## trigonal IrRu₃ in P3m1, no. 156, (0001) biaxial strain, ε∥ = -3.6%, ε⊥ = 0
PET-OMAD-S (machine-learned potential) results
elastic strain energy: 98.14 meV per atom
mean in-plane stress (negative in compression): -36.22 GPa

## rhombohedral Cu₄Pt₃ in R3m, no. 160, (101̄0) biaxial strain, ε∥ = +3%, ε⊥ = 0
PET-OMAD-S (machine-learned potential) results
elastic strain energy: 29.92 meV per atom
mean in-plane stress (negative in compression): 11.22 GPa

## orthorhombic Al₁₀IrCu in Pmmm, no. 47, +4.5% [010]/[001] shear strain
MACE-MPA-0 (machine-learned potential) results
elastic strain energy: 2.542 meV per atom
shear component of the stress tensor: 1.166 GPa

## Cs4CrGeBr12 in R-3m, +1.5% uniaxial strain along [0001]
CHGNet 0.3.0 (machine-learned potential) results
elastic strain energy: 0.246 meV per atom
tension-positive uniaxial stress: 0.146 GPa

## rhombohedral ordered In₀.₅Ga₂.₅BP₄ in R3m, no. 160, +1.6% [0001] uniaxial strain, lateral dimensions fixed
PET-OMAD-S (machine-learned potential) results
elastic strain energy: 2.912 meV per atom
tension-positive uniaxial stress: 3.095 GPa

## SnGeSeTe in R3m, +2% biaxial strain in the (10-10) plane, other dimensions held
DFT-PBEsol results
elastic strain energy: 6.262 meV per atom
mean in-plane stress (negative in compression): 1.849 GPa

## hexagonal Al₃CuNiPdZr₃ in P6̄, no. 174, -0.75% biaxial strain parallel to (112̄0)
EAM (force field) results
elastic strain energy: 0.459 meV per atom
mean in-plane stress (negative in compression): -0.574 GPa

## hexagonal AlNiLa in P6̄2m, no. 189, +1.6% biaxial strain parallel to (0001)
PET-OMAD-S (machine-learned potential) results
elastic strain energy: 3.060 meV per atom
mean in-plane stress (negative in compression): 1.763 GPa

## TiNbMo14 in Cmmm, -1.5% uniaxial strain along [001]
DFT-PBEsol results
remark: doubtful
elastic strain energy: 3.377 meV per atom

## GaAl2PAs2 in Imm2, -3% biaxial strain in the (100) plane
GFN1-xTB (tight binding) results
elastic strain energy: 15.97 meV per atom
mean in-plane stress (negative in compression): -3.886 GPa

## β-mercury sulfide in F4̄3m, no. 216, uniaxially strained by -2.4% along [111]
r2SCAN-L results
elastic strain energy: 2.519 meV per atom
tension-positive uniaxial stress: -1.204 GPa

## monoclinic B₄N₂PSb in Cm, no. 8, -2% biaxial strain parallel to (100)
rev-vdW-DF2 results
remark: doubtful
elastic strain energy: 10.80 meV per atom

## NiPt in P2/m, +3% uniaxial strain along [001]
MACE-MPA-0 (machine-learned potential) results
elastic strain energy: 7.311 meV per atom
tension-positive uniaxial stress: 5.634 GPa

## MgHf3N4 in I4/mmm, +2.25% uniaxial strain along [001]
DFT-r2SCAN results
remark: doubtful
elastic strain energy: 7.498 meV per atom

## trigonal Zn₅HgS₅Se in P3m1, no. 156, uniaxially strained by -1.6% along [0001]
Stillinger-Weber (force field) results
elastic strain energy: 1.594 meV per atom
tension-positive uniaxial stress: -1.538 GPa

## monoclinic ordered SrCaMg₀.₅Cd₀.₅P₂ in Cm, no. 8, +2% [100] uniaxial strain, lateral dimensions fixed
DFT-PBEsol results
elastic strain energy: 2.566 meV per atom
tension-positive uniaxial stress: 1.792 GPa

## monoclinic Al₅InAs₅Sb in Cm, no. 8, uniaxially strained by +1.6% along [010]
PET-OMat-S (machine-learned potential) results
elastic strain energy: 1.769 meV per atom
tension-positive uniaxial stress: 1.380 GPa

## GeAsSe in Pnna, +2.25% biaxial strain in the (001) plane, other dimensions held
rev-vdW-DF2 results
elastic strain energy: 6.927 meV per atom
mean in-plane stress (negative in compression): 1.939 GPa

## Pr2Zr2O5S2 in I4/mmm, +1.5% biaxial strain in the (001) plane
PET-OMat-S (machine-learned potential) results
elastic strain energy: 4.777 meV per atom
mean in-plane stress (negative in compression): 2.823 GPa

## NaCl-type gallium nitride, +0.75% biaxial strain parallel to (110)
DFT-r2SCAN results
elastic strain energy: 1.856 meV per atom
mean in-plane stress (negative in compression): 4.185 GPa

## TaMoFe4 in P-3m1, +1.2% biaxial strain in the (0001) plane
EAM (force field) results
elastic strain energy: 4.130 meV per atom
mean in-plane stress (negative in compression): 4.171 GPa

## Y2TaNbSn2 in P-4m2, +1.5% shear strain between [110] and [001]
PET-MAD-S 1.6 (machine-learned potential) results
elastic strain energy: 0.668 meV per atom
shear component of the stress tensor: 0.625 GPa

## monoclinic zinc tantalate in C2, no. 5, -1.2% biaxial strain parallel to (001)
DFT-PBEsol results
elastic strain energy: 3.059 meV per atom
mean in-plane stress (negative in compression): -3.026 GPa

## cubic Pt₃Co in Pm3̄m, no. 221, uniaxially strained by -0.5% along [001]
PET-OMat-S (machine-learned potential) results
elastic strain energy: 0.176 meV per atom
tension-positive uniaxial stress: -0.783 GPa